Crystal, Case, Method, La-Cl distance (center to ligand) [Å], La-C distance [Å], Smallest C-La-Cl angle [degrees], Largest C-La-Cl angle [degrees], Cl-La-Cl angle [degrees]
gaseous LaCl3(CO), name: carbonyltrichlorolanthanum, ωB97X-D3(BJ), 2.605, 2.813, 83, 86, 119